the study of doping limits (r²SCAN, against HSE06's band edges) run on LiCuMgGeS₄ [I4̄, no. 82] finished: E_pin(p-type) − E_VBM = 0.74 eV, n-type dopability limit below the conduction-band minimum (CBM) = 1.23 eV, lesser of the p-type doping limit above E_V and the n-type doping limit below E_C = 0.74 eV